Calculated properties

| Formula | Space group | Case | Functional | Remark | Result |
|---|---|---|---|---|---|
| pre-reaction complex of the gas-phase protolysis ScBr3 + (CH3)3CNH2 → Sc((CH3)3CNH)Br2 + HBr | - | in the singlet electronic state | ωB97X-D3(BJ) | - | relative entropy at 298 K and 1 bar (vs. separated reactants) -167.0 J/(mol K); net Hirshfeld charge on the first reactant moiety -0.34 e |
| amorphous In-Ga-O with In:Ga = 1:5 | - | Ga atom (bonded to 4 O; 3.10 Å from the defect) at an O vacancy (charge +2; the missing O was bonded to 2 In and 2 Ga; nearest metals Ga at 1.7 Å, Ga at 2.2 Å, In at 2.5 Å, In at 2.9 Å and Ga at 3.1 Å) | HSE06 on r2SCAN geometries | such values missed their lab check; a learned potential made the glass; includes a lasting rearrangement of the glass; the sign means little, as η is near 1 | ⁷¹Ga NMR quadrupolar coupling parameter C_Q -33.9 MHz |
| bare tetragonal SrTiO3(001), TiO2-ended | - | ordered monolayer of the thiol C8H18S (R-SH → RS* + H*, R = octyl, H* on a surface anion), grafting density 4.95 molecules/nm², 3 per simulation cell | r2SCAN+rVV10 on rev-vdW-DF2 geometries | this kind of calculation missed its lab check; such changes were mostly too negative; protons moved, so the layer isn't quite the equation's product | coating-induced vacuum level shift without band bending -0.15 eV |
| clean monoclinic HfO2(001) surface | - | Cl atom (bonded to O of the surface) of reacted Cl2 (split into Cl (on Hf) and Cl (on O)), coverage 0.95 × 10¹⁴ cm⁻² | PBEsol ΔSCF on r2SCAN+rVV10 geometries | not checked against measurements; the surface is metastable, as it has a lower form; other products may be lower; less sure, as electrons probably drifted into a level that the hole pulls down | Cl 2p3/2 BE shift (reference: Cl attached to Cl in Cl2 vapor) -1.50 eV |
| bare β-Ga2O3(010) | - | C atom (bonded to H and 2 O, and to O of the surface) of intact adsorbed HCOOH, coverage 0.73 per nm² | PBEsol ΔSCF on r2SCAN+rVV10 geometries | not checked against measurements; the surface is metastable, as it has a lower form; at best metastable, as a reacted form is lower; a bond of the surface opens | ΔE_b(C 1s) relative to the C site with bonds to H and 2 O in an isolated HCOOH molecule -0.94 eV |
| N on O's site near the interface of amorphous HfO2 on amorphous InGaZn4O7 | - | 0.8 Å into the amorphous InGaZn4O7 from interface 2, at a site bonded to 1 Hf + 1 In + 2 Zn | HSE | one site in one model; one charge is only metastable; the glass itself may hold the carrier; includes a wider rearrangement of the stack; not converged with the cell's size; this method missed its lab check | thermodynamic charge-state transition energy (+4/+3) measured from the valence band top of amorphous InGaZn4O7 2.48 eV; CTL (+4/+3) depth below the a-InGaZn4O7 CBM 0.00 eV; thermodynamic charge-state transition energy (+4/+3) measured from the valence band top of amorphous HfO2 2.50 eV; CTL (+4/+3) depth below the a-HfO2 CBM 3.06 eV |
| 3C-SiC | F-43m | Se migration by the vacancy mechanism, path: the lowest for long-range travel, on Si's site, paired with a vacancy of Si, charge +1 | DD-r2SCAN | not checked against measurements | lowest principal component of the activation elastic dipole tensor, transition state minus the orientation average of the ground state (positive if the crystal expands) 4.4 eV; intermediate principal component of the activation elastic dipole, saddle point minus orientation-averaged ground state (positive if it expands the crystal) 19.1 eV; max. principal value of the migration dipole tensor, transition state minus orientational average of the ground state (> 0 for expansion) 23.8 eV |
| alpha-quartz SiO2 | P3221 | interstitial Li, charge +1, C2 symmetry | r²SCAN | - | mean separation of the defect's lithium atom from 4 neighbouring oxygen atoms 1.957 angstrom; net integrated spin magnetization 0 μ_B |